## CsHgTlCl₆ (P312, No. 149), uniaxial strain ∥ [11-20]: +2%
GGA-PBEsol results
cell volume per atom: 34 Å3/atom

## TaAsP (P2/c, No. 13), uniaxial strain ∥ [010]: -1.6%
r²SCAN results
computed electronic band gap: 0.0 eV

## Cd₄MgHgBe₂Te₈ (Imm2, No. 44), sheared by +1.2% between the [001] and [010] axes
HSE results
average nearest-neighbor distance ⟨d_NN⟩: 2.636 angstrom
minimum first-shell coordination distance d_min of Te: 2.480 angstrom
longest Te bond length in the first coordination shell: 2.868 angstrom

## C₅H₁₀N₂Te₂ (C2/c, No. 15)
GGA-PBEsol results
harmonic mean of the directional hole effective masses: 0.987 mₑ

## CaPb₄S₅ (I4/m, No. 87)
r²SCAN results
cell volume per atom: 26 Å3/atom

## Al₅PtNi₂ (I4/mmm, No. 139)
optPBE-vdW results
computed electronic band gap: 0.0 eV

## ScIn2Al2Sb5 (R3m)
r²SCAN results
harmonic mean of the directional hole effective masses: 0.192 mₑ

## MgSnSTe (Amm2, No. 38)
GGA-PBEsol results
DOS near E_F (about ±0.2 eV): 0.040 states/eV per atom